{"formula": "TiSi2O6", "sg": "C2", "case": "-1.5% biaxial strain in the (001) plane", "xc": "DFT-PBE", "wavenumber of the lowest-lying optical phonon at the Brillouin zone centre (negative if imaginary) [cm⁻¹]": 80.06}
{"formula": "WNbKO6", "sg": "Imma", "xc": "DFT (r2SCAN)", "remark": "doubtful", "harmonic mean of the directional hole effective masses [m_0]": 1.556}
{"formula": "Hg5S4Se", "sg": "R3m", "xc": "PET-OMAD-S (machine-learned potential)", "wavenumber of the lowest-lying optical phonon at the Brillouin zone centre (negative if imaginary) [cm⁻¹]": 16.71}
{"formula": "Co2Mg9Ca", "sg": "P6/mmm", "case": "-1.6% uniaxial strain along [1-100]", "xc": "DFT-PBEsol", "lattice parameter along the a axis [Å]": 8.692, "c lattice constant [Å]": 3.984, "mass density [g/cc]": 2.374, "average distance from each atom to its closest neighbor [Å]": 2.707, "minimum first-shell distance around Mg [Å]": 2.515, "longest Mg bond length in the first coordination shell [Å]": 3.254}